Ta3WC4 [No. 221]
functional: LDA
remark: doubtful: it includes the strain energy of another functional's geometry
E_f: -0.47 eV atom⁻¹

C3Br3N3 [C2/c]
functional: r2SCAN+D3(BJ)
remark: doubtful: it includes the strain energy of another functional's geometry
E_f: 0.05 eV atom⁻¹
experiment: CNBr (Pmmn): formation enthalpy = 33.58 kcal/mol, or 0.4854 eV/atom (298 K)

Y6As5S [C2/m]
functional: r²SCAN
E_f: -1.95 eV atom⁻¹

Yb2NiPdSb2 [No. 115]
functional: AM05
remark: doubtful: it includes the strain energy of another functional's geometry
E_f: -0.79 eV atom⁻¹

BaSnZr2O6 [Amm2]
functional: GGA-PBEsol
E_f: -2.97 eV atom⁻¹

CaPbTe2 [No. 123]
functional: WC
E_f: -1.01 eV atom⁻¹

BaSr3Au4Pb4 [No. 12]
functional: WC
remark: doubtful: it includes the strain energy of another functional's geometry
E_f: -0.59 eV atom⁻¹

AuInTeSe [No. 99]
functional: GGA-PBEsol
E_f: -0.15 eV atom⁻¹

PbHgSSe [R-3m]
functional: GGA-PBEsol
E_f: -0.31 eV atom⁻¹

YAgS2 [No. 12]
functional: r²SCAN
E_f: -1.57 eV atom⁻¹

MgGe3S2Se2 [No. 166]
functional: r2SCAN+rVV10
remark: doubtful: it includes the strain energy of another functional's geometry
E_f: -0.53 eV atom⁻¹

Ge7S5Se2 [No. 166]
functional: PET-OMat-S (machine-learned potential)
E_f: -0.20 eV atom⁻¹

HgCd5S4Te2 [No. 156]
functional: SCAN
remark: doubtful: it includes the strain energy of another functional's geometry
E_f: -0.59 eV atom⁻¹

MoPt3Se5Te3 [No. 156]
functional: PET-OMAD-S (machine-learned potential)
remark: doubtful: it includes the strain energy of another functional's geometry
E_f: -0.29 eV atom⁻¹

NbGeO4 [No. 82]
functional: HSE
E_f: -1.87 eV atom⁻¹

In3LaAs2 [No. 164]
functional: PET-MAD-S 1.6 (machine-learned potential)
E_f: -0.45 eV atom⁻¹